Calculations on thermal Ir ALD (precursor: Ir(C2H4)2(acac), reactant: SiH(CH3)3, substrate: Ir(111)) (doses: 10 Pa for 2 s then 100 Pa for 10 s, with 5 s purges, acac: acetylacetonate) with a mean-field microkinetic model on RPBE//rev-vdW-DF2 (worse than guessing on published processes) (remark: this model missed its lab check; the model has no sink for the precursor's carbon, so any that stays limits growth; no growth of Ir, with solid C favoured; that may be false, as this functional puts deposition too far uphill) yield a net Ir GPC at 100 °C of 0.00 atoms/nm², a net Ir GPC at 200 °C of 0.00 atoms/nm², a net Ir GPC at 300 °C of 0.00 atoms/nm² and a net Ir GPC at 400 °C of 0.00 atoms/nm². Calculations on gaseous NbF2 with ωB97M-V//PBE0-D3(BJ) yield a ground-state spin multiplicity of 4. With RPBE, we obtain for N at the Σ13 (31-40)[0001] symmetric tilt grain boundary in hcp Ru (one solute atom per 0.83 nm²) (remark: the same calculation in r2SCAN missed its lab check) a solute trapping energy at the most stable trap site relative to an interstitial site in bulk Ru, negative if trapped of -1.39 eV. With PBE0-D3(BJ)//ωB97X-D3(BJ), we obtain for the gas-phase ion-pair formation e⁻ + InMe3(NH3) → InMe3⁻ + NH3⁺ + e⁻ (remark: not checked against measurements) a 0 K thermochemical threshold energy of 10.39 eV. Calculations on O substitutional at the Cl site of freestanding single-layer BiOCl with HSE06 yield a q at EF = E_VBM + Eg/2 of -1 e, a maximum stable charge state of 2 e and a most negative thermodynamically stable charge of -1 e. With r2SCAN+rVV10, we obtain for substitutional Hf on the W site in 2H-tungsten diselenide (remark: this charge state isn't settled) a Bader charge of the Hf atom in charge state 0 of 1.83 e. With r2SCAN+rVV10, we obtain for the band of the antisymmetric deformation of CH3 bonded to C (mixed with the scissor of CH2 bonded to C and N; antisymmetric deformation of CH3 bonded to N; 10 modes per cell) at the reacting site after the step Hf(NEtMe)4 → Hf(NEtMe)3* + NEtMe* on bare α-quartz SiO2(0001), closed by siloxane bridges (cell area 1.4 nm²) (remark: such values missed their lab check in r2SCAN+rVV10; the product may have lower forms) a harmonic vibrational frequency (intensity-weighted average) of 1477 1/cm and a harmonic wavenumber with deuterium substituted for hydrogen of 1064 1/cm. With r2SCAN, we obtain for an O atom (bonded to 1 In and 3 Ga; to 1 In and 2 Ga without the defect; 2.88 Å from the defect) at interstitial H (charge -1; as a hydroxyl; nearest metals In at 2.3 Å, Ga at 2.5 Å, In at 2.5 Å, Ga at 2.8 Å and Zn at 3.0 Å) in amorphous phase of InGaZnO4 (3 K/ps quench) (remark: such values missed their lab check; a learned potential made the glass; metals trap two of the electrons, and in HSE06 such forms are almost never as stable as charge +1) a C_Q (e²qQ/h) of ¹⁷O of 1.76 MHz and a ηQ of 0.63. Calculations on gaseous BMeBr2 (name: dibromo(methyl)borane) with B2GP-PLYP-D3(BJ)//ωB97X-D3(BJ) (remark: not checked against measurements) yield an EA_adiab of 0.33 eV and a vertical detachment energy (VDE) of the anion of 1.39 eV. Calculations on the reaction In(NMe2)2* + F* + HNMe2(g) → In(NMe2)3* + HF(g) at a top In atom (originally bonded to 3 O and 3 F) on F-covered bixbyite In2O3(111) with 3.4 F atoms per nm² (1.78 nm² surface cell) with ωB97M-V//r2SCAN+rVV10 (remark: not checked against measurements; a state may be metastable) yield a ligand uptake energy (negative = exothermic) of 1.40 eV. With harmonic transition-state theory on r2SCAN+rVV10//rev-vdW-DF2, we obtain for the reaction CH3NH2* → CH2NH2* + H* on Si-terminated ZrSi2(021) (axes c < a < b) (remark: the same calculation in rev-vdW-DF2 missed its lab check on barriers) a log10(k1/s⁻¹), forward step, T = 200 °C of 1.4, a log10(k1/s⁻¹), forward step, T = 300 °C of 3.2, a log10(k1/s⁻¹), forward step, T = 400 °C of 4.6, a log10 of the site-normalized backward rate constant in s⁻¹ at unit coverages, 300 °C of -4.1 and a reactive sticking coefficient at 300 °C (log10) of -4.3. Calculations on atomic O adsorbed on hydroxylated MgO(111), with 13.1 bridging OH per nm² (1.09/nm² coverage) with r2SCAN+rVV10 (remark: at best metastable, as a reacted form is lower in r2SCAN+rVV10) yield a deformation energy of the substrate of 0.69 eV, an interaction energy (E_int) of the distorted fragments, adsorbate and surface of -1.59 eV, a nonlocal correlation contribution to the adsorption energy (dispersion) of -0.08 eV, a ΔZPE of adsorption of 0.07 eV and a highest harmonic vibrational frequency of the adsorbate of 807 1/cm. Calculations on NiAs-type AuSn with PBEsol + Boltzmann transport (remark: the same calculation in r2SCAN missed its lab check) yield an electron mean free path in the a direction at 295 K, as the ρλ product over the electron-phonon resistivity of 10.8 nm, a λc at 295 K, electron mean free path from (ρλ)_c/ρph,c of 9.09 nm, a current-weighted electron mean free path along the a axis at 295 K of 10.9 nm and a current-weighted electron mean free path along the c axis at 295 K of 10.5 nm. With HSE06 on r2SCAN geometries, we obtain for an O atom (bonded to 1 Ga and 2 Zn; 2.84 Å from the defect) at an O vacancy (charge 0; the missing O was bonded to 3 Ga; nearest metals Ga at 1.5 Å, Ga at 1.7 Å, Ga at 2.6 Å, Ga at 3.4 Å and Zn at 3.4 Å) in amorphous multicomponent oxide with In, Ga and Zn cations in a mole ratio of 1:2:1 (remark: such values missed their lab check; a learned potential made the glass; the sign means little, as η is near 1) a C_Q (e²qQ/h) of ¹⁷O of 4.58 MHz. Calculations on the reaction MoCl5 → MoCl4* + Cl* at a full inhibitor layer of benzotriazole (bound by benzotriazole → C6H4N3* + ½ H2; 5.0 per nm²) on clean TiN(100) surface (1.78 nm² supercell) with optB88-vdW//r2SCAN+rVV10 (remark: not checked against measurements; from a constrained structure, not a true saddle) yield a transition-state energy referenced to the reactants at infinite separation of 3.67 eV and a transition-state energy difference between the inhibited and uninhibited surfaces (inhibited − uninhibited, each at its best site) of 8.74 eV. With HSE06 on r2SCAN geometries, we obtain for an In atom (bonded to 5 O at 2.05 to 2.36 Å) in amorphous multicomponent oxide with In, Ga and Zn cations in a mole ratio of 2:3:1 (melt-quench model no. 1, without defects) (remark: such values missed their lab check, which had only other elements; a learned potential made the glass) a ¹¹⁵In quadrupolar coupling constant C_Q of -272 MHz. Calculations on P21/c ZrO2 with 6.25% of the cations replaced by Si (epitaxially strained to the (111) plane of the polar phase at -1% biaxial strain, in its own lowest-energy orientation, single Zr30Si2O64 SQS) with HSE06 on r2SCAN+rVV10 geometries (remark: not checked against measurements; the monoclinic phase is strongly distorted) yield an energy relative to the polar o-phase (Pca2_1) film of -12.7 meV per formula unit. With r2SCAN + Landauer transport, we obtain for Σ3 (112)[1-10] symmetric tilt grain boundary of CsCl-structured NiAl with F in interstitial sites (number of solute atoms per unit GB area = 4.98 nm⁻²) (remark: this method missed its lab check on pure metals' clean boundaries; the solute changed the boundary's structure; may not be converged) an added area-specific resistance vs. the undoped boundary of 0.76 fΩ m², a Sharvin-corrected specific resistance of 1.05 fΩ m², an average electron reflection coefficient of 52.4 % and a Landauer conductance per unit cross-sectional area of 0.4987 ×10¹⁵ S/m². With r2SCAN-D4//ωB97X-D3(BJ), we obtain for the gas-phase dissociative electron attachment e⁻ + Ph → C6H4⁻ (SMILES c1ccccc#1) + H (parent molecule: phenyl radical) (remark: not checked against measurements) a 0 K thermochemical threshold energy of 2.95 eV. With PBEsol, we obtain for wurtzite GaN with Sc on 41.7% of the cation sites ((0001) film at -1% biaxial strain, one quasi-random Ga28Sc20N48 cell) (remark: not checked against measurements) a piezoelectrically stiffened longitudinal sound velocity along the c axis of 6.93 km s⁻¹. Calculations on a C atom (bonded to O and 2 C) of intact adsorbed acetylacetone (enol) on bare CoSi2(111), ending in a Si-Co-Si trilayer (coverage 0.91 per nm²) with r2SCAN on r2SCAN+rVV10 geometries yield an initial-state Bader charge of C (no core hole) of 0.63 e, a QTAIM charge of C in the presence of the core hole, including the hole's charge of -0.51 e and an increase in the adsorbate's Bader electron population with the core hole (an overestimate of the charge transfer) of 0.94. With RPBE//rev-vdW-DF2, we obtain for conversion of surface-bound cyclo[CH2CHCHCHCHCHCHCH] to cyclo[CCHCH2CHCHCHCHCH] by O adatoms, with OH* as co-product, on Cu(111) (remark: not checked against measurements) a surface reaction energy ΔE, each adsorbate in its own cell of 0.33 eV. Calculations on O in place of one Si atom 0.3 Å below the Si-terminated C49-TiSi2(021) surface (axes a < c < b, O relaxes off the site) with r2SCAN+rVV10 on rescaled rev-vdW-DF2 geometries (remark: the same calculation in rev-vdW-DF2 missed its lab check on pure metals; the real surface would probably be partly covered by its own adatoms) yield an O_Si defect formation energy with chemical potentials from gas-phase H2O minus H2 for O and the elemental solid for Si of -0.91 eV and a solute segregation energy (zero at the corresponding site 5.1 Å deep, negative where this site is more stable) of -2.96 eV. With HSE06 on r2SCAN+rVV10 geometries, we obtain for P42/nmc-phase Hf0.5Zr0.5O2 (tetragonal) (epitaxially strained to the (001) plane of the polar phase at +1% biaxial strain, in its own lowest-energy orientation, single Hf16Zr16O64 SQS) (remark: not checked against measurements) a HOMO energy relative to the polar Pca2_1 film, anion-aligned of -0.16 eV and a conduction-band offset relative to the polar Pca21 film (anion-aligned) of 0.12 eV.